Calculated properties

According to r²SCAN+rVV10, a bilayer of GaSe-type GaInS2 (S-In-Ga-S from the bottom) on ZrS2 with its upper layer shifted 7/12 of the cell's long diagonal from AbC CaaC stacking (sites lettered from the bottom, anions in capitals, strained to a common lattice, AbC AbbA is at 1/3) (remark: not checked against measurements) has an energy relative to AbC AbbA stacking of 14.70 meV per unit cell, a distance from the top atomic plane of the lower layer to the bottom atomic plane of the upper layer of 3.152 angstrom and a change in electrostatic potential from the bottom vacuum to the top vacuum of 425.9 mV.